{"compound": "gaseous Rh(OOH)Cl2", "method": "PBE0-D3(BJ)//ωB97X-D3(BJ)", "remark": "a ground state's spin is unsure", "singlet–triplet gap (E_T − E_S) [kJ mol⁻¹]": 0.8}
{"compound": "gaseous Mo(cyclo[NSiH2NHSiH2])(N(CH3)2)3", "method": "PW6B95-D3(BJ)//ωB97X-D3(BJ)", "singlet–triplet gap (E_T − E_S) [kJ mol⁻¹]": 33.1}
{"compound": "gaseous Co(CH3)(CO)3", "method": "PW6B95-D3(BJ)//ωB97X-D3(BJ)", "singlet–triplet gap (E_T − E_S) [kJ mol⁻¹]": 10.5}
{"compound": "gaseous Ru(tmm)Cl2(CO)2", "system": "tmm: trimethylenemethane", "method": "PBE0-D3(BJ)//ωB97X-D3(BJ)", "remark": "a species has a lower, rearranged form", "singlet–triplet gap (E_T − E_S) [kJ mol⁻¹]": 61.9}